r2SCAN meta-GGA run on orthorhombic Ba3Ti2SnO9 (barium titanium tin oxide) (Cmm2), V(O)[0] center (next to 2 Ti), 30 atoms per supercell finished: average outward breathing displacement of the defect's nearest neighbours = 0.155 Å, maximum change in position of a host atom = 0.175 Å
r2SCAN meta-GGA run on rhombohedral Hf4VC5 (hafnium vanadium carbide) (R-3m), Vac(C)[0] center (site 1 of 3), 30 atoms per supercell finished: average outward breathing displacement of the defect's nearest neighbours = 0.096 Å, maximum change in position of a host atom = 0.101 Å
r2SCAN meta-GGA run on Zn3Al2Te6 (R3), neutral Zn vacancy, 33-atom cell finished: average outward breathing displacement of the defect's nearest neighbours = -0.304 Å, maximum change in position of a host atom = 1.138 Å
r2SCAN meta-GGA run on tetragonal Pd3NiS4 (palladium nickel sulfide) (P42/m), V(S)[0] center, 32 atoms per supercell finished: average outward breathing displacement of the defect's nearest neighbours = -0.054 Å, maximum change in position of a host atom = 0.120 Å